Calculations on La4Bi3 (space group I-43d) with r2SCAN+rVV10 (remark: metallic, and in good metals electrons carry most of the heat) yield a Pugh's ductility index (B/G) of 1.84, a longitudinal acoustic velocity of 3.36 km s⁻¹, a shear-wave speed c<sub>s</sub> of 1.88 km s⁻¹, a v<sub>m</sub> of 2.10 km s⁻¹, a T<sub>Debye</sub> of 192 K and a minimum lattice thermal conductivity κ<sub>min</sub> of 0.38 W/(m K).

With r2SCAN, we obtain for La<sub>3</sub>Mg<sub>7</sub>Ge<sub>4</sub> (space group C2/m, monoclinic) (remark: metallic, and in good metals electrons carry most of the heat) a Pugh's ductility index (B/G) of 1.40, a longitudinal acoustic velocity of 5.00 km s⁻¹, a shear-wave speed c<sub>s</sub> of 3.03 km s⁻¹, a v<sub>m</sub> of 3.34 km s⁻¹, a T<sub>Debye</sub> of 349 K and a minimum lattice thermal conductivity κ<sub>min</sub> of 0.75 W/(m K).